Crystal & Symmetry & Method & Transverse speed of sound in a polycrystal [km/s] & Elastic Debye temperature [K] \\
\hline
Mn2Co2SiGe & No. 31 & PET-OMat-S (machine-learned potential) & 3.068 & 440.7 \\
Ba4SeSTe2 & No. 25 & PET-OMAD-S (machine-learned potential) & 1.938 & 191.6 \\